Computed values

formula, symmetry, system, functional, result
Hg2Cd4S3Se3, Pmm2, "neutral Cd vacancy (V_Cd) (site 4 of 4), 24-atom simulation cell, with respect to the elemental phases", r2SCAN+D3(BJ)-ATM, formation energy 4.25 eV
Np2Rh2In, P4/mbm, -, hybrid DFT (HSE06), net magnetic moment 1.37 μB per atom
GaGe2Bi, -, "(110) film, about 8 Å thick, with Sn for the outermost Bi", WC, work function 4.34 eV
Pt7Co5, Cm, "neutral antisite Pt on the Co sublattice (Pt_Co) (site 3 of 5), 36-site supercell, μ_Pt at the Pt-rich limit", DFT-PBEsol, formation energy -0.14 eV
CuO, P42/mmc, -, HISS, density of states within about 0.4 eV of the Fermi level 0.400 states/eV per atom
Al3Cr4, I4/mmm, "Zn substitutional on Al (Zn_Al) (next to 8 Al and 6 Cr), 1 out of 15", DFT-PBEsol, substitution energy 0.52 eV
Ge4Si11C, Pm, "neutral Si vacancy (V_Si) (site 8 of 11), 32-atom host supercell", GFN1-xTB (tight binding), density of states within about 0.4 eV of the Fermi level 0.302 states/eV per atom
ordered GaAs0.5Sb0.5, Pmn21, "(100)-oriented surface, d_slab = 8.3 Å", DFT-PBEsol, surface energy 0.58 J/m²
Sn3Ge2Si7, Pm, -, r2SCAN+rVV10, calculated widest gap near the Fermi level 0.379 eV; calculated gap between filled and empty levels 0.379 eV
Sn3HgSbAs, P21/m, -, r2SCAN+D3(BJ)-ATM, formation energy 0.05 eV per atom
Ga3InP3As, Pm, -, DFT (r2SCAN), bulk modulus 78 GPa
In2Ni2Sr, C2/m, "(001)-oriented surface, d_slab = 9.6 Å", r2SCAN+rVV10, calculated band gap 0.00 eV
CaMgIn, P-62m, "(10-10) surface, 6.9 Å film", SG4, work function 2.90 eV
Nb2ZrCN2, P-3m1, -, optB86b-vdW, density of states within about 0.4 eV of the Fermi level 0.393 states/eV per atom
TaVO4, I41md, "neutral Ta vacancy (Vac_Ta), 36-atom host supercell", LC-ωPBE, calculated gap between filled and empty levels 7.585 eV; net spin moment of the cell 7 μB; largest spin moment on one atom 1.646 μB
CdMgSeTe, Cc, "(010)-oriented surface, d_slab = 13.2 Å", hybrid DFT (HSE06), ionization potential 6.30 eV